DFT results

crystal & symmetry & system & theory & density of states within about 0.4 eV of the Fermi energy [states/eV per atom] \\
\hline
Pt$_{5}$Ni$_{3}$Si$_{8}$ & Pm & neutral Si-site vacancy (site 6 of 8), 32-site supercell & DFT-PBEsol & 0.261 \\
Ir$_{2}$Zn$_{2}$Ga & P4/mbm & Al atom occupying a Zn lattice site, 1 of 12 replaced & r2SCAN+SOC & 0.309 \\